First-principles data

180° domain wall on the (110) plane of Pca2_1 ZrO2, a twin that exchanges a and b, by the operation (b,-a,-c) by PBEsol (remark: not checked against measurements) → polarization change across the domain wall, O staying in its cation tetrahedron 108.8 μC/cm²
(10-10)-oriented 180° domain wall in CuI with the wurtzite structure, IDB* zigzag inversion domain boundary, -3% biaxial strain perpendicular to the c axis by PBEsol (remark: not checked against measurements) → difference in polarization between the domains on either side of the wall 58.6 μC/cm²
180° domain wall on the (010) plane of Pca2_1 Hf0.5Zr0.5O2, with the tetragonal pattern reversed and the polar layers in register, which is locally Pbca, cations ordered in planes that alternate along c, at -2% biaxial strain across the polar axis by r²SCAN (remark: not checked against measurements) → polarisation change across the domain wall, with oxygen crossing the cation plane 133.3 μC/cm²
180° domain wall on the (010) plane of Pca2_1 HfO2, with the tetragonal pattern reversed and the polar layers shifted by half a cell, at -2% biaxial strain across the polar axis by PBEsol (remark: not checked against measurements) → polarization change across the domain wall, O staying in its cation tetrahedron 120.9 μC/cm²
180° domain wall on the (110) plane of Pca2_1 Hf0.75Zr0.25O2, with the tetragonal pattern kept and the polar layers in register, cations ordered with one Zr in each 12-atom cell by r²SCAN+rVV10 (remark: not checked against measurements) → polarization change across the domain wall, O staying in its cation tetrahedron 108.0 μC/cm², domain-wall expansion (wall-normal) 1 pm
(10-10)-oriented 180° domain wall in CdSe with the wurtzite structure, IDB* zigzag inversion domain boundary, -3% biaxial strain perpendicular to the c axis by r²SCAN+rVV10 (remark: not checked against measurements) → difference in polarization between the domains on either side of the wall 108.8 μC/cm²